DFT results

compound	symmetry	theory	remark	formation energy per atom [eV per atom]
NbMoN2	P-6m2	LDA	doubtful: it includes the strain energy of another functional's geometry	-1.13
La2TiN2S2	I4/mmm	LDA	doubtful: it includes the strain energy of another functional's geometry	-2.13
RuPd2Au6	Immm	GAM	doubtful: it includes the strain energy of another functional's geometry	0.13
Fe5Ni2	C2/m	r²SCAN	doubtful: it includes the strain energy of another functional's geometry	-0.01
C3H5P3O8	Cmc2_1	HSE06+D3(BJ)	-	-1.11
IrCo	Pm-3m	HSE06	not the ground state	-0.17
Mg3Si2GeP6	C2	PBEsol	-	-0.30
ScAl5B2N8	P3m1	LDA	doubtful: it includes the strain energy of another functional's geometry	-1.64